Task: estimate the hybrid DFT (HSE06) result for Sn3SiS8 (P-3m1) (lattice fixed to that of Sn3SiSe8).
Answer: calculated minimum direct energy gap 1.448 eV